DFT results

[r2SCAN+rVV10] Sr₄Sb₃ (I4̄3d): permittivity at 633 nm (ε1) = 7.8, permittivity at 633 nm (ε2) = 0.19
[DFT (r2SCAN)] Al₁₂Cu₇Ca₂ (P3̄): permittivity at 633 nm (ε1) = -8.6, permittivity at 633 nm (ε2) = 28
[r2SCAN+rVV10] BiGa (Cmcm): permittivity at 633 nm (ε1) = -36, permittivity at 633 nm (ε2) = 19
[DFT (r2SCAN)] In₄Au₂Pt (P1̄): permittivity at 633 nm (ε1) = -12, permittivity at 633 nm (ε2) = 21
[DFT (r2SCAN)] NbZrY₂N₄ (P2/m): permittivity at 633 nm (ε1) = -7.2, permittivity at 633 nm (ε2) = 5.4
[DFT (r2SCAN)] Pd₃MgY₃ (Cmcm): permittivity at 633 nm (ε1) = -7.9, permittivity at 633 nm (ε2) = 12
[DFT (r2SCAN)] Pd₂Ni₂Fe₃ (Cmmm): permittivity at 633 nm (ε1) = -7.5, permittivity at 633 nm (ε2) = 26
[DFT (r2SCAN)] IrRh₂Ge₄ (C2/m): permittivity at 633 nm (ε1) = 8.9, permittivity at 633 nm (ε2) = 18
[DFT (r2SCAN)] Fe₃MnMo₂ (P6₃/mmc): permittivity at 633 nm (ε1) = -1.9, permittivity at 633 nm (ε2) = 34
[DFT (r2SCAN)] AuCu II: permittivity at 633 nm (ε1) = -9.8, permittivity at 633 nm (ε2) = 7.9
[DFT (r2SCAN)] Zn₆PtIr (Fmmm): permittivity at 633 nm (ε1) = -12, permittivity at 633 nm (ε2) = 16
[r2SCAN+rVV10] TlInBi (P-6m2): permittivity at 633 nm (ε1) = -9.8, permittivity at 633 nm (ε2) = 18
[DFT (r2SCAN)] Au₂AgMg₈ (Immm): permittivity at 633 nm (ε1) = -11, permittivity at 633 nm (ε2) = 22
[DFT (r2SCAN)] ZnMg₆Ba₂ (C2/m): permittivity at 633 nm (ε1) = -12, permittivity at 633 nm (ε2) = 14
[DFT (r2SCAN)] Pt₂PdMn (P4/mmm): permittivity at 633 nm (ε1) = -3.4, permittivity at 633 nm (ε2) = 22
[DFT (r2SCAN)] SmNiIn (P-62m): permittivity at 633 nm (ε1) = 2.8, permittivity at 633 nm (ε2) = 23
[DFT (r2SCAN)] TiZrSbP (P6̄m2): permittivity at 633 nm (ε1) = 5.8, permittivity at 633 nm (ε2) = 17
[DFT (r2SCAN)] ZnRuY (Imma): permittivity at 633 nm (ε1) = -4.6, permittivity at 633 nm (ε2) = 23
[DFT (r2SCAN)] Zn₂AgLa (Cmcm): permittivity at 633 nm (ε1) = -9.4, permittivity at 633 nm (ε2) = 22
[DFT (r2SCAN)] SnInCu₂ (Pmm2): permittivity at 633 nm (ε1) = -19, permittivity at 633 nm (ε2) = 20
[DFT (r2SCAN)] Chevrel phase Mo₆CdS₈: permittivity at 633 nm (ε1) = 14, permittivity at 633 nm (ε2) = 15
[DFT (r2SCAN)] La2Co2SnGeC (Cm): permittivity at 633 nm (ε1) = 3.0, permittivity at 633 nm (ε2) = 17
[DFT (r2SCAN)] Ga₃Ge (P4/mmm): permittivity at 633 nm (ε1) = -49, permittivity at 633 nm (ε2) = 19
[DFT (r2SCAN)] Zn₄Cu₃Pd₂ (C2/m): permittivity at 633 nm (ε1) = -15, permittivity at 633 nm (ε2) = 6.2